DFT results

GGA-PBE predicts that a (010)-oriented FeNiB2 surface [Pmn2_1] (15.3 Å thick film) has an average DOS within approximately ±0.2 eV of the Fermi level of 0.581 states/eV per atom.
GGA-PBE predicts that a (110)-oriented TiRuNiAl surface [P4mm] (6.4 Å thick film) has an average DOS within approximately ±0.2 eV of the Fermi level of 0.478 states/eV per atom.
GGA-PBEsol gives a (100) film of ordered Hf0.5Zr0.5Si (thickness ≈ 11 Å, indices referred to the ordered cell, Ta substituted for the outermost Zr) an average DOS within approximately ±0.2 eV of the Fermi level of 0.428 states/eV per atom.
DFT-LDA gives a sheet of 4H-NbSe2 [P-6m2] (1 layer) an average DOS within approximately ±0.2 eV of the Fermi level of 0.888 states/eV per atom.
GGA-PBE predicts that a (001)-oriented beta-Co surface (8.7 Å thick film) has an average DOS within approximately ±0.2 eV of the Fermi level of 1.147 states/eV per atom, a spin polarisation in the vicinity of the Fermi level of -75.00 % and a maximum site-projected spin moment of 1.823 Bohr magnetons.
GGA-PBEsol predicts that a (100)-oriented BaAl4 surface [I4/mmm] (18.1 Å thick film) (remark: doubtful) has an average DOS within approximately ±0.2 eV of the Fermi level of 0.312 states/eV per atom.
r²SCAN+rVV10 predicts that a (10-10)-oriented hcp Ir surface [P6_3/mmc] (11.9 Å thick film) has an average DOS within approximately ±0.2 eV of the Fermi level of 1.366 states/eV per atom.
GGA-PBEsol gives YbSi [Cmcm] (remark: doubtful: two programs disagree under PBEsol) an average DOS within approximately ±0.2 eV of the Fermi level of 0.409 states/eV per atom and a mean magnitude of the group velocity on the Fermi surface of 3.784 10⁵ m/s.
DFT-LDA gives InGaNAs [R3m] an average DOS within approximately ±0.2 eV of the Fermi level of 0.298 states/eV per atom.
GGA-PBEsol predicts that the (010) surface of HfTiSi4 [Amm2] (5.4 Å film) has an average DOS within approximately ±0.2 eV of the Fermi level of 0.829 states/eV per atom.
GGA-PBE predicts that a (001) film of WSi2 (~12 Å thick) has an average DOS within approximately ±0.2 eV of the Fermi level of 0.506 states/eV per atom.
GGA-PBE predicts that a (0001)-oriented Pt2Sn3 surface [P6_3/mmc] (13.0 Å thick film) has an average DOS within approximately ±0.2 eV of the Fermi level of 0.431 states/eV per atom.
AM05 gives VNbCN [P3m1] an average DOS within approximately ±0.2 eV of the Fermi level of 0.675 states/eV per atom and a mean magnitude of the group velocity on the Fermi surface of 2.740 10⁵ m/s.
WC gives a (100)-oriented WMo2 surface [Fmmm] (6.3 Å thick film) an average DOS within approximately ±0.2 eV of the Fermi level of 1.186 states/eV per atom.
GGA-PBE gives the (001) surface of Ti2C [Fd-3m] (6.5 Å film) an average DOS within approximately ±0.2 eV of the Fermi level of 0.786 states/eV per atom.
DFT-LDA predicts that a (10-10) film of PtTe2 (~14 Å thick) (remark: doubtful) has an average DOS within approximately ±0.2 eV of the Fermi level of 0.353 states/eV per atom.
GGA-PBE predicts that the (110) surface of B2 AuZn [Pm-3m] (13.5 Å film) has an average DOS within approximately ±0.2 eV of the Fermi level of 0.312 states/eV per atom.
GGA-PBEsol predicts that the (010) surface of CoCuGaAs [Pmn21] (5.8 Å film) has an average DOS within approximately ±0.2 eV of the Fermi level of 0.767 states/eV per atom.
vdW-DF gives a (111)-oriented CaF2-type CoSi2 surface (15.5 Å thick film) an average DOS within approximately ±0.2 eV of the Fermi level of 0.474 states/eV per atom.
DFT-LDA predicts that Ti2CTe2 [I4/mmm] has an average DOS within approximately ±0.2 eV of the Fermi level of 0.989 states/eV per atom.
GGA-PBE gives the (010) surface of PtPdGeSi [P21/m] (5.4 Å film) an average DOS within approximately ±0.2 eV of the Fermi level of 0.450 states/eV per atom.
r²SCAN+rVV10 gives a (100)-oriented MnP-type NiSi surface [Pnma] (10.2 Å thick film) an average DOS within approximately ±0.2 eV of the Fermi level of 0.385 states/eV per atom.
DFT-LDA gives WMoN [I4_1md] an average DOS within approximately ±0.2 eV of the Fermi level of 0.633 states/eV per atom.
PW91 gives B33 ZrNi an average DOS within approximately ±0.2 eV of the Fermi level of 0.711 states/eV per atom and a mean magnitude of the group velocity on the Fermi surface of 3.060 10⁵ m/s.
r²SCAN predicts that a (100)-oriented PtNi3Al4 surface [Cmmm] (14.6 Å thick film) has an average DOS within approximately ±0.2 eV of the Fermi level of 0.432 states/eV per atom.
GGA-PBE predicts that the (100) surface of GaAl5 [C2/m] (6.0 Å film) (remark: doubtful: the k-mesh, or the interpolation on it, may be too coarse) has an average DOS within approximately ±0.2 eV of the Fermi level of 0.413 states/eV per atom.
GGA-PBEsol predicts that a (11-20)-oriented O3-LiMoO2 surface (8.3 Å thick film) has an average DOS within approximately ±0.2 eV of the Fermi level of 0.321 states/eV per atom.
PW91 predicts that the (010) surface of HfTiSi2 [P21/m] (9.2 Å film) has an average DOS within approximately ±0.2 eV of the Fermi level of 0.476 states/eV per atom.
GGA-PBE predicts that a (110)-oriented Ni3Al4 surface [C2/m] (10.8 Å thick film) has an average DOS within approximately ±0.2 eV of the Fermi level of 0.539 states/eV per atom.
GGA-PBEsol gives a (001)-oriented HfSn surface [P2_13] (8.4 Å thick film) an average DOS within approximately ±0.2 eV of the Fermi level of 0.754 states/eV per atom.
PW91 gives Au an average DOS within approximately ±0.2 eV of the Fermi level of 0.285 states/eV per atom and a mean magnitude of the group velocity on the Fermi surface of 13.42 10⁵ m/s.
GGA-PBEsol predicts that a (001)-oriented tetragonal MoSi2 surface (15.7 Å thick film) (remark: doubtful) has an average DOS within approximately ±0.2 eV of the Fermi level of 0.258 states/eV per atom.